DFT results

With SevenNet-0 (machine-learned potential), we obtain for MoO5W [Amm2] a V/N of 14.2 A^3/atom. With GGA-PBEsol, we obtain for Ge3MgO6Zn2 [P3m1] a conduction-band effective mass of 0.77 m_0.